DFT (r2SCAN) predicts that Rb2WO2F4 in C2/m has a calculated density of 5.112 g/cm3, a mean NN distance of 2.121 angstrom, a lattice parameter a of 10.60 angstrom, a unit-cell edge length b of 5.890 angstrom, a length of lattice vector c of 4.817 angstrom and a β (conventional cell) of 91.42 deg. DFT (r2SCAN) predicts that Rb4AlGa3Si2Ge2 in Imm2 has a calculated density of 3.611 g/cm3, a mean NN distance of 2.880 angstrom, a lattice parameter a of 4.230 angstrom, a unit-cell edge length b of 23.15 angstrom, a length of lattice vector c of 7.320 angstrom and a mean Ga–neighbor distance (3 nearest neighbors) of 2.437 angstrom. DFT (r2SCAN) predicts that Zr3Ga in Pmmn has a calculated density of 6.825 g/cm3, a mean NN distance of 2.949 angstrom, a lattice parameter a of 5.055 angstrom, a unit-cell edge length b of 5.917 angstrom, a length of lattice vector c of 5.586 angstrom and an average distance from the Zr site to its 12 nearest neighbors of 3.102 angstrom. DFT (r2SCAN) predicts that La6As3P in Cm has a calculated density of 5.375 g/cm3, a mean NN distance of 2.975 angstrom, a lattice parameter a of 22.21 angstrom, a unit-cell edge length b of 4.310 angstrom, a length of lattice vector c of 7.461 angstrom and a β (conventional cell) of 109.5 deg. DFT (PBEsol) gives CdS (cadmium sulfide) in P3_121 (remark: doubtful: the cell may not be fully relaxed) a calculated density of 5.460 g/cm3, a mean NN distance of 2.544 angstrom, a lattice parameter a of 4.017 angstrom and an average distance from the S site to its 4 nearest neighbors of 2.551 angstrom. In the lab, CdS (hexagonal, P63mc) shows a density of 4.82 g/cm³ (298 K). DFT (r2SCAN) predicts that Sn3Si2Ge2C3 in Cm has a calculated density of 5.761 g/cm3, a mean NN distance of 2.125 angstrom, a lattice parameter a of 20.61 angstrom, a unit-cell edge length b of 3.351 angstrom, a length of lattice vector c of 5.096 angstrom and a β (conventional cell) of 103.5 deg. DFT (r2SCAN) predicts that BaO (barium oxide) in P6_3/mmc has a calculated density of 5.118 g/cm3, a mean NN distance of 2.620 angstrom, a lattice parameter a of 4.539 angstrom, a length of lattice vector c of 5.577 angstrom and a closest interatomic contact involving barium of 2.620 angstrom. When BaO (cubic, Fm-3m) is measured, the density is 5.992 g/cm³ (single crystal, 298 K). DFT (r2SCAN) gives Ag2ZnSiSe2S2 in C2 a calculated density of 4.933 g/cm3, a mean NN distance of 2.310 angstrom, a lattice parameter a of 8.242 angstrom, a unit-cell edge length b of 10.49 angstrom, a length of lattice vector c of 5.738 angstrom and a β (conventional cell) of 133.9 deg.